PBEsol predicts that the (001) surface of intermetallic WMo2 (space group I4/mmm) (14.1 Å thick film) has an electronic DOS in a window of about ±0.2 eV centered on the Fermi energy of 0.812 states/eV per atom.
MACE-MPA-0 (machine-learned potential) gives Be2AlGa3O8 (space group Pm) an enthalpy of formation of -2.44 eV per atom.
HSE06@PBE gives the (110) surface of cesium rubidium platinum sulfide CsRbPt3S4 (space group Fmm2) (5.5 Å thick film) (remark: doubtful: the step to a band edge, which was taken from another method's bands, may not hold here) an ionisation energy of 4.18 eV.
PBEsol gives a neutral strontium interstitial in trigonal strontium digermanide (27 atoms/cell) a largest displacement of a host atom of 1.562 Å.
PET-MAD-S 1.6 (machine-learned potential) predicts that the hafnium titanium nitride HfTi2N3 (space group P-3m1) has a B_0 of 245 GPa.
PBEsol predicts that the (11-20) surface of ordered ZnS0.6Se0.4 (space group R3m) (5.8 Å thick film) has a calculated direct band gap of 2.442 eV.
PBE predicts that intermetallic ZrW6 (space group Fmmm) has an electronic DOS in a window of about ±0.4 eV centered on the Fermi energy of 0.561 states/eV per atom.
MACE-MPA-0 (machine-learned potential) gives a neutral oxygen interstitial in beryllium zinc oxide Be5ZnO6 (space group Cm) (supercell size: 36 atoms, reference: pure elements) a defect formation energy of 1.75 eV.